Crystal  Symmetry  System  Functional  Result
magnesium diselenite  Pbcn  -  HSE06  calculated Eg^dir 4.40 eV; bandgap calculated with spin–orbit coupling (SOC) 4.39 eV
Bi16O16(SO3)7(SeO3)  P1  (001) surface  r2SCAN  surface energy γ 0.45 J/m^2